the reaction HiPr-amd* → iPr-amd* + H* on Al-terminated θ-CuAl2(001), HiPr-amd: N,N'-diisopropylacetamidine, iPr-amd: N,N'-diisopropylacetamidinate
functional: optB88-vdW//rev-vdW-DF2
remark: the same calculation in rev-vdW-DF2 missed its lab check
activation barrier from the adsorbed reactant: 1.14 eV
energy of the transition state relative to the gas-phase reactant: -0.87 eV

PF₂_ad → PF_ad + F_ad on δ-Ni₂Si (100) (Ni-terminated, axes b < a < c)
functional: r²SCAN+rVV10//rev-vdW-DF2
remark: the same calculation in rev-vdW-DF2 missed its lab check
activation barrier from the adsorbed reactant: 1.06 eV

iodine loss from adsorbed SiH₂I (SiH₂I* → SiH₂* + I*) on the Mo/Si-terminated (110) slab of tetragonal MoSi₂
functional: RPBE//rev-vdW-DF2
activation barrier from the adsorbed reactant: 0.30 eV

SiHCl_ad → SiCl_ad + H_ad on PtSi (011) (Si-terminated, axes b < a < c)
functional: r²SCAN+rVV10//rev-vdW-DF2
remark: the same calculation in rev-vdW-DF2 missed its lab check
activation barrier from the adsorbed reactant: 0.41 eV

surface dissociation step SiF₂I₂* + * → SiFI₂* + F* on Ni/Si-terminated NiSi(111)
functional: RPBE//rev-vdW-DF2
remark: only an estimate, as no saddle converged; the reactant is unbound in this method, so this means little
activation barrier from the adsorbed reactant: 1.22 eV

H₂_ad → 2 H_ad on Rh(211) with a preadsorbed H layer of 15.0 atoms nm⁻², surface cell area 1.07 nm²
functional: optB88-vdW//rev-vdW-DF2
remark: the same calculation in rev-vdW-DF2 missed its lab check on clean surfaces' barriers; a pose with a barely broken bond is lower; an adsorbed state may be short-lived; only a state on top of the layer, and a chemisorbed one may have been missed; it may split as it lands; getting through the layer probably has a higher barrier
activation barrier from the adsorbed reactant: 0.16 eV

bond scission of adsorbed AlHCl₂ that gives AlCl₂* and H* on ruthenium (0001)
functional: r²SCAN+rVV10//rev-vdW-DF2
remark: the same calculation in rev-vdW-DF2 missed its lab check
activation barrier from the adsorbed reactant: 0.09 eV
energy of the transition state relative to the gas-phase reactant: -3.26 eV

reaction Sc(N(CH3)2)3* → Sc(CH3NCH2)(N(CH3)2)2* + H* on Al/Sc-terminated Al3Sc(111)
functional: rev-vdW-DF2
remark: this method missed its lab check
activation barrier from the adsorbed reactant: 0.75 eV
energy of the transition state relative to the gas-phase reactant: -2.01 eV